Within r2SCAN meta-GGA, the (111) tetragonal ThPt₂Zn₄ surface (P4₂/mnm, #136) is found to have a surface energy of 1.37 J/m².